interstitial H near the interfaces of HfO<sub>2</sub> over SiO<sub>2</sub> on Si(110), 2.7 Å into the amorphous SiO2 from interface 4, the lower (110) face of Si against SiO2, bonded to 1 O at charge +1, bonded to 1 H at charge -1 / HISS (remark: one site in one model; a metastable level in HSE06; the defect moves or rebonds away from this site; its depth differs with its charge; the same calculation in HSE06 missed its lab check) / transition level above valence band of Si (+1/0): 1.10 eV
Si dangling bond (backed by three O) near the interface of SiO2 on Si(001) under 1.5% biaxial tension, 3.6 Å deep in a-SiO<sub>2</sub>, measured from interface 2 / TASK (remark: one site in one model; one charge is only metastable; the same calculation in HSE06 missed its lab check) / transition level above valence band of Si (+1/0): -0.41 eV / transition level above valence band of Si (0/-1): 1.63 eV